Simulation summary

| Compound | Symmetry | Case | Theory | Remark | Result |
|---|---|---|---|---|---|
| PtNi3GeSi | P3m1 | - | DFT-PBEsol | - | density of states N(E) averaged over approximately E_F ± 0.4 eV 0.474 states/eV per atom |
| Li2Pd3SC8 | R-3m | - | DFT (r2SCAN) | - | density of states N(E) averaged over approximately E_F ± 0.4 eV 0.521 states/eV per atom |
| Bi2Pb2O7 | Fd-3m | - | SCAN | doubtful: the average over energy may be far from the value at the Fermi level itself, and can even change the other way | density of states N(E) averaged over approximately E_F ± 0.4 eV 0.316 states/eV per atom |
| Fe2PtPd9 | P4/mmm | - | DFT-PBE | - | density of states N(E) averaged over approximately E_F ± 0.4 eV 1.079 states/eV per atom; spin polarization near the Fermi level -29.51 %; largest local magnetic moment (spin contribution) 3.241 μB |
| NbW | I41/amd | - | AM05 | - | density of states N(E) averaged over approximately E_F ± 0.4 eV 0.692 states/eV per atom |
| Co2NiSi6 | Cmcm | - | DFT (r2SCAN) | - | density of states N(E) averaged over approximately E_F ± 0.4 eV 0.249 states/eV per atom |
| CsSb2Se6 | Fd-3m | at a pressure of 3 GPa | DFT-PBE | - | density of states N(E) averaged over approximately E_F ± 0.4 eV 0.481 states/eV per atom |
| Mo3ReS5Se3 | P3m1 | uniaxial strain ε = +1.2% along [11-20] | rev-vdW-DF2 | - | density of states N(E) averaged over approximately E_F ± 0.4 eV 0.274 states/eV per atom; energy relative to the unstrained structure 1.287 meV/atom; uniaxial normal stress (compression negative) 1.842 GPa |
| Nb4S5Se3 | P3m1 | - | PBE+D3(BJ) | doubtful | density of states N(E) averaged over approximately E_F ± 0.4 eV 0.696 states/eV per atom |
| CoZrN2Cl | F222 | - | DFT-PBEsol | - | density of states N(E) averaged over approximately E_F ± 0.4 eV 0.575 states/eV per atom; largest local magnetic moment (spin contribution) 1.652 μB |
| CoAgCu2 | P6/mmm | - | DFT-PBEsol | - | density of states N(E) averaged over approximately E_F ± 0.4 eV 0.836 states/eV per atom; spin polarization near the Fermi level -63.89 %; largest local magnetic moment (spin contribution) 1.701 μB |
| NbTi3O8 | C2/m | - | revPBE | doubtful | density of states N(E) averaged over approximately E_F ± 0.4 eV 0.363 states/eV per atom |